First-principles data

According to ωB97M-V//r2SCAN+rVV10, the reaction Hf(PMe3)2* + 4 F* → Hf vacancy + HfF4(PMe3)2(g) at a top Hf atom (originally bonded to 6 F) on HfF4(100) (1.52 nm² cell) (remark: not checked against measurements; a state may be metastable) has an etch product desorption energy of 4.27 eV.
At the ωB97M-V//r2SCAN+rVV10 level, the reaction Zn* + 2 F* → ZnF2(g) at the added Zn atom (originally bonded to 5 F) on ZnF$_{2}$(110) carrying one additional ZnF$_{2}$ formula unit (1.65 nm² cell) (remark: not checked against measurements) shows an etch product desorption energy of 2.41 eV.
At the r2SCAN+rVV10 level, the reaction La(hfac)* + 2 F* → La vacancy + LaF2(hfac)(g) at a top La atom (originally bonded to 9 F) on LaF3(0001) (1.33 nm² cell) (remark: not checked against measurements) shows an etch product desorption energy of 6.14 eV.
At the RPBE//r2SCAN+rVV10 level, the reaction Sc(CH3)2* + F* → Sc vacancy + ScF(CH3)2(g) at a top Sc atom (originally bonded to 5 F) on (100) ScF$_{3}$ at the fivefold site (1.62 nm² cell) (remark: not checked against measurements; the vacancy's form may be peculiar to r2SCAN+rVV10) shows an etch product desorption energy of 3.35 eV.
At the RPBE//r2SCAN+rVV10 level, the reaction Hf(NH3)* + 4 F* → Hf vacancy + HfF4(NH3)(g) at a top Hf atom (originally bonded to 6 F) on HfF4(100) (1.52 nm² cell) (remark: not checked against measurements) shows an etch product desorption energy of 0.96 eV.
At the HSE06-D3(BJ)//r2SCAN+rVV10 level, the reaction Ni(acac)2* → Ni vacancy + Ni(acac)2(g) at a top Ni atom (originally bonded to 5 F) on (110) facet of NiF$_{2}$ (1.20 nm² cell) (remark: not checked against measurements; another spin state is close in energy; crowded by its periodic images) shows an etch product desorption energy of 3.64 eV.
At the rev-vdW-DF2//r2SCAN+rVV10 level, the reaction Al(hfac)2* + F* → Al vacancy + AlF(hfac)2(g) at a top Al atom (originally bonded to 5 F) on α-AlF3(01-12) at its fivefold site (1.92 nm² cell) (remark: not checked against measurements; a state may be metastable) shows an etch product desorption energy of 3.57 eV.
According to r2SCAN+rVV10, the reaction Sn(CH3)* + 3 F* → Sn vacancy + SnF3(CH3)(g) at a top Sn atom (originally bonded to 6 F) on (001) facet of SnF$_{4}$ (1.65 nm² cell) (remark: not checked against measurements) has an etch product desorption energy of 4.70 eV.
At the r2SCAN+rVV10 level, the reaction AlI3* → Al vacancy + AlI3(g) at a top Al atom (originally bonded to 2 O and 2 F) on amorphous Al$_{2}$O$_{3}$ (7.2 F nm⁻²) (1.11 nm² cell) (remark: not checked against measurements; a state may be metastable; one patch of a glass that a learned potential made; the surface is metastable, as it has a lower form) shows an etch product desorption energy of 1.96 eV.
According to r2SCAN+rVV10, the reaction CuCl(PEt3)* → CuCl(PEt3)(g) at the added Cu atom (originally bonded to 3 Cu) on Cu(111) carrying one adatom (1.37 nm² cell) (remark: not checked against measurements) has an etch product desorption energy of 2.31 eV.
According to r2SCAN+rVV10, the reaction Mg(OiPr)2* → Mg vacancy + Mg(OiPr)2(g) at a top Mg atom (originally bonded to 5 Cl) on (10-14) facet of MgCl$_{2}$ (1.56 nm² cell) (remark: not checked against measurements) has an etch product desorption energy of 4.44 eV.
At the RPBE//r2SCAN+rVV10 level, the reaction Sr(CH3)2* → Sr vacancy + Sr(CH3)2(g) at a top Sr atom (originally bonded to 7 F) on (111) facet of SrF$_{2}$ (1.29 nm² cell) (remark: not checked against measurements) shows an etch product desorption energy of 3.98 eV.
According to rev-vdW-DF2//r2SCAN+rVV10, the reaction Y(CH3)* + 2 F* → Y vacancy + YF2(CH3)(g) at a top Y atom (originally bonded to 3 O and 3 F) on fluorinated (111) surface of cubic bixbyite Y$_{2}$O$_{3}$, 3.1 F atoms/nm² (1.94 nm² cell) (remark: not checked against measurements) has an etch product desorption energy of 7.56 eV.
According to r2SCAN+rVV10, the reaction Zr(Me2amd)2* + 2 F* → Zr vacancy + ZrF2(Me2amd)2(g) (Me2amd = N,N'-dimethylacetamidinate) at a top Zr atom (originally bonded to already come out onto the surface, 6.4 Å from its site, and has 6 F) on fluorinated monoclinic ZrO2(-111), with 18.0 F per nm² (in a rebuilt form of the surface, 1.33 nm² cell) (remark: not checked against measurements; includes a rearrangement of the surface; the surface has many rebuilt forms, and lower ones may exist; the surface is metastable, as it has a lower form) has an etch product desorption energy of 3.75 eV.
According to ωB97M-V//r2SCAN+rVV10, the reaction Zn(CF3COO)2* + 2 H* (on O) → Zn vacancy holding 2 H + Zn(CF3COO)2(g) at a top Zn atom (originally bonded to 3 O) on pristine wurtzite ZnO(10-10) (1.34 nm² cell) (remark: not checked against measurements; a state may be metastable) has an etch product desorption energy of 4.31 eV.
According to rev-vdW-DF2//r2SCAN+rVV10, the reaction Zr(PMe3)2* + 4 F* → Zr vacancy + ZrF4(PMe3)2(g) at a top Zr atom (originally bonded to 6 F) on β-ZrF$_{4}$(-111) surface (1.80 nm² cell) (remark: not checked against measurements; a state may be metastable) has an etch product desorption energy of 2.11 eV.